DFT results

At the r²SCAN level, boron substituted for silicon at the (110) twin boundary in MnP-structured NiSi (on a Si site at a distance of 1.9 Å from the grain boundary plane, 1 solute atom per 0.68 nm² of boundary) (remark: not checked against measurements) shows a segregation energy from a substitutional site in bulk NiSi (negative if bound) of -0.21 eV.